DFT results

Compound & System & Theory & Remark & Average scandium Born charge along a [e] & Average Z*$_{bb}$(Sc) [e] & Average Born effective charge of Sc along the c axis [e] & Average oxygen Born charge along a [e] & Average Z*$_{bb}$(O) [e] & Average Born effective charge of O along the c axis [e] \\
\hline
rutile cell of 8 TiO$_2$ formula units in which 1 Sc and 1 V occupy Ti sites & space group P1, lowest-energy configuration sampled, fully relaxed at zero pressure, a ≤ b in the parent rutile frame & PBEsol on r2SCAN+rVV10 geometries & not checked against measurements & 4.02 & 4.28 & 5.52 & -2.75 & -2.73 & -3.43 \\